{"compound": "NdIr2Si2", "space_group": "P4/nmm", "method": "DFT-r2SCAN", "phonon-limited resistivity at 300 K along the most conductive direction (r2SCAN) [μΩ·cm]": 30.71}
{"compound": "rock-salt YS", "space_group": "Fm-3m", "method": "DFT-r2SCAN", "phonon-limited resistivity at 300 K along the most conductive direction (r2SCAN) [μΩ·cm]": 24.09, "ratio of the largest to the smallest principal resistivity calculated with r2SCAN": 1.00, "electrical resistivity due to phonon scattering at 77 K, calculated with Ziman's formula and the r2SCAN functional [μΩ·cm]": 4.33, "temperature coefficient of the phonon-limited resistivity at 300 K in r2SCAN [% per K]": 0.355, "electron transport lifetime τtr at 300 K (Drude model, r2SCAN) [fs]": 4.3, "Drude plasma frequency calculated with r2SCAN [eV]": 6.89}
{"compound": "InZr2C MAX phase", "method": "DFT-r2SCAN", "phonon-limited resistivity at 300 K along the most conductive direction (r2SCAN) [μΩ·cm]": 11.04}
{"compound": "Sc-Os-Bi compound Sc6OsBi2", "space_group": "P-62m", "method": "DFT-r2SCAN", "phonon-limited resistivity at 300 K along the most conductive direction (r2SCAN) [μΩ·cm]": 225.87, "ratio of the largest to the smallest principal resistivity calculated with r2SCAN": 1.34, "electrical resistivity due to phonon scattering at 77 K, calculated with Ziman's formula and the r2SCAN functional [μΩ·cm]": 54.57, "temperature coefficient of the phonon-limited resistivity at 300 K in r2SCAN [% per K]": 0.349, "electron transport lifetime τtr at 300 K (Drude model, r2SCAN) [fs]": 4.7, "Drude plasma frequency calculated with r2SCAN [eV]": 1.95}
{"compound": "La-Mg-Tl compound La3Mg7Tl4", "space_group": "Immm", "method": "DFT-r2SCAN", "phonon-limited resistivity at 300 K along the most conductive direction (r2SCAN) [μΩ·cm]": 44.52, "ratio of the largest to the smallest principal resistivity calculated with r2SCAN": 2.93, "electrical resistivity due to phonon scattering at 77 K, calculated with Ziman's formula and the r2SCAN functional [μΩ·cm]": 12.82, "phonon-limited temperature coefficient of resistivity α (300 K) [% per K]": 0.345, "electron transport lifetime τtr at 300 K (Drude model, r2SCAN) [fs]": 10.3, "Drude plasma frequency calculated with r2SCAN [eV]": 2.81}
{"compound": "epsilon-SnAg3", "method": "DFT-r2SCAN", "phonon-limited resistivity at 300 K along the most conductive direction (r2SCAN) [μΩ·cm]": 8.07, "ratio of the largest to the smallest principal resistivity calculated with r2SCAN": 1.41, "electrical resistivity due to phonon scattering at 77 K, calculated with Ziman's formula and the r2SCAN functional [μΩ·cm]": 2.06, "temperature coefficient of the phonon-limited resistivity at 300 K in r2SCAN [% per K]": 0.343, "electron transport lifetime τtr at 300 K (Drude model, r2SCAN) [fs]": 11.7, "Drude plasma frequency calculated with r2SCAN [eV]": 6.59}
{"compound": "Hf2TaInC2", "space_group": "P63/mmc", "method": "DFT-r2SCAN", "phonon-limited resistivity at 300 K along the most conductive direction (r2SCAN) [μΩ·cm]": 14.93}
{"compound": "BaAgGa6", "space_group": "P4/mmm", "method": "DFT-r2SCAN", "phonon-limited resistivity at 300 K along the most conductive direction (r2SCAN) [μΩ·cm]": 20.79, "ratio of the largest to the smallest principal resistivity calculated with r2SCAN": 2.52, "electrical resistivity due to phonon scattering at 77 K, calculated with Ziman's formula and the r2SCAN functional [μΩ·cm]": 5.07, "temperature coefficient of the phonon-limited resistivity at 300 K in r2SCAN [% per K]": 0.349, "electron transport lifetime τtr at 300 K (Drude model, r2SCAN) [fs]": 8.1, "Drude plasma frequency calculated with r2SCAN [eV]": 4.82}
{"compound": "TaV2C (tantalum vanadium carbide)", "space_group": "Cmcm", "method": "DFT-r2SCAN", "phonon-limited resistivity at 300 K along the most conductive direction (r2SCAN) [μΩ·cm]": 13.39}
{"compound": "Sc6Te2Se", "space_group": "C2/m", "method": "DFT-r2SCAN", "phonon-limited resistivity at 300 K along the most conductive direction (r2SCAN) [μΩ·cm]": 58.51}
{"compound": "K-Au-In compound KAu3In4", "space_group": "C2/m", "method": "DFT-r2SCAN", "phonon-limited resistivity at 300 K along the most conductive direction (r2SCAN) [μΩ·cm]": 21.57, "ratio of the largest to the smallest principal resistivity calculated with r2SCAN": 1.89, "electrical resistivity due to phonon scattering at 77 K, calculated with Ziman's formula and the r2SCAN functional [μΩ·cm]": 7.33, "temperature coefficient of the phonon-limited resistivity at 300 K in r2SCAN [% per K]": 0.338, "electron transport lifetime τtr at 300 K (Drude model, r2SCAN) [fs]": 5.1, "Drude plasma frequency calculated with r2SCAN [eV]": 5.58}
{"compound": "NiPd3Si4 (nickel palladium silicide)", "space_group": "P2_1/m", "method": "DFT-r2SCAN", "phonon-limited resistivity at 300 K along the most conductive direction (r2SCAN) [μΩ·cm]": 13.80}
{"compound": "Zr-Al compound ZrAl2", "space_group": "Cmmm", "method": "DFT-r2SCAN", "phonon-limited resistivity at 300 K along the most conductive direction (r2SCAN) [μΩ·cm]": 11.92}
{"compound": "V2Ru2Ge", "space_group": "R-3m", "method": "DFT-r2SCAN", "phonon-limited resistivity at 300 K along the most conductive direction (r2SCAN) [μΩ·cm]": 16.62}
{"compound": "CoPdAs4 (cobalt palladium arsenide)", "space_group": "P2/m", "method": "DFT-r2SCAN", "phonon-limited resistivity at 300 K along the most conductive direction (r2SCAN) [μΩ·cm]": 25.07}
{"compound": "B2 BePd", "method": "DFT-r2SCAN", "phonon-limited resistivity at 300 K along the most conductive direction (r2SCAN) [μΩ·cm]": 10.09}
{"compound": "Zr4CN3", "space_group": "R-3m", "method": "DFT-r2SCAN", "phonon-limited resistivity at 300 K along the most conductive direction (r2SCAN) [μΩ·cm]": 15.68}
{"compound": "ScTe", "space_group": "P63/mmc", "method": "DFT-r2SCAN", "phonon-limited resistivity at 300 K along the most conductive direction (r2SCAN) [μΩ·cm]": 68.03}
{"compound": "LiHf3H8 (lithium hafnium hydride)", "space_group": "Pm-3m", "method": "DFT-r2SCAN", "phonon-limited resistivity at 300 K along the most conductive direction (r2SCAN) [μΩ·cm]": 21.72}
{"compound": "Lu3CO2", "space_group": "C2/c", "method": "DFT-r2SCAN", "phonon-limited resistivity at 300 K along the most conductive direction (r2SCAN) [μΩ·cm]": 14.79, "ratio of the largest to the smallest principal resistivity calculated with r2SCAN": 1.10, "electrical resistivity due to phonon scattering at 77 K, calculated with Ziman's formula and the r2SCAN functional [μΩ·cm]": 1.39, "temperature coefficient of the phonon-limited resistivity at 300 K in r2SCAN [% per K]": 0.441, "electron transport lifetime τtr at 300 K (Drude model, r2SCAN) [fs]": 12.8, "Drude plasma frequency calculated with r2SCAN [eV]": 4.98}
{"compound": "BaCu3As2 (barium copper arsenide)", "space_group": "C2/m", "method": "DFT-r2SCAN", "phonon-limited resistivity at 300 K along the most conductive direction (r2SCAN) [μΩ·cm]": 25.04}
{"compound": "Ca-Rh-Pt compound Ca6RhPt", "space_group": "P-31c", "method": "DFT-r2SCAN", "phonon-limited resistivity at 300 K along the most conductive direction (r2SCAN) [μΩ·cm]": 25.04}
{"compound": "Nd-Ag-Zn compound NdAg8Zn4", "space_group": "I4/mmm", "method": "DFT-r2SCAN", "phonon-limited resistivity at 300 K along the most conductive direction (r2SCAN) [μΩ·cm]": 15.24}
{"compound": "Co2Nd3B2N3", "space_group": "I4/mmm", "method": "DFT-r2SCAN", "phonon-limited resistivity at 300 K along the most conductive direction (r2SCAN) [μΩ·cm]": 37.92}
{"compound": "hexagonal WC", "method": "DFT-r2SCAN", "phonon-limited resistivity at 300 K along the most conductive direction (r2SCAN) [μΩ·cm]": 12.70, "ratio of the largest to the smallest principal resistivity calculated with r2SCAN": 1.01, "electrical resistivity due to phonon scattering at 77 K, calculated with Ziman's formula and the r2SCAN functional [μΩ·cm]": 0.82, "temperature coefficient of the phonon-limited resistivity at 300 K in r2SCAN [% per K]": 0.527, "electron transport lifetime τtr at 300 K (Drude model, r2SCAN) [fs]": 39.0, "Drude plasma frequency calculated with r2SCAN [eV]": 3.13}
{"compound": "Hf2Ir5Si3 (hafnium iridium silicide)", "space_group": "Cmc2_1", "method": "DFT-r2SCAN", "phonon-limited resistivity at 300 K along the most conductive direction (r2SCAN) [μΩ·cm]": 78.83}
{"compound": "Mo4N3", "space_group": "Imm2", "method": "DFT-r2SCAN", "phonon-limited resistivity at 300 K along the most conductive direction (r2SCAN) [μΩ·cm]": 39.05, "ratio of the largest to the smallest principal resistivity calculated with r2SCAN": 2.12, "electrical resistivity due to phonon scattering at 77 K, calculated with Ziman's formula and the r2SCAN functional [μΩ·cm]": 5.48, "temperature coefficient of the phonon-limited resistivity at 300 K in r2SCAN [% per K]": 0.411, "electron transport lifetime τtr at 300 K (Drude model, r2SCAN) [fs]": 5.5, "Drude plasma frequency calculated with r2SCAN [eV]": 4.23}
{"compound": "Tb-Rh-Al compound Tb2RhAl3", "space_group": "P6_3/mmc", "method": "DFT-r2SCAN", "phonon-limited resistivity at 300 K along the most conductive direction (r2SCAN) [μΩ·cm]": 39.17}
{"compound": "ScNi8P2 (scandium nickel phosphide)", "space_group": "C2/m", "method": "DFT-r2SCAN", "phonon-limited resistivity at 300 K along the most conductive direction (r2SCAN) [μΩ·cm]": 16.28}
{"compound": "Zr4Ta2C5 (zirconium tantalum carbide)", "space_group": "C2/m", "method": "DFT-r2SCAN", "phonon-limited resistivity at 300 K along the most conductive direction (r2SCAN) [μΩ·cm]": 17.91}
{"compound": "Mg2ZrN2 (magnesium zirconium nitride)", "space_group": "P-3m1", "method": "DFT-r2SCAN", "phonon-limited resistivity at 300 K along the most conductive direction (r2SCAN) [μΩ·cm]": 11.96}
{"compound": "Sc-Ru-Sn compound ScRu4Sn3", "space_group": "I4/mmm", "method": "DFT-r2SCAN", "phonon-limited resistivity at 300 K along the most conductive direction (r2SCAN) [μΩ·cm]": 4.80, "ratio of the largest to the smallest principal resistivity calculated with r2SCAN": 1.21, "electrical resistivity due to phonon scattering at 77 K, calculated with Ziman's formula and the r2SCAN functional [μΩ·cm]": 0.70, "temperature coefficient of the phonon-limited resistivity at 300 K in r2SCAN [% per K]": 0.369, "electron transport lifetime τtr at 300 K (Drude model, r2SCAN) [fs]": 57.7, "Drude plasma frequency calculated with r2SCAN [eV]": 4.08}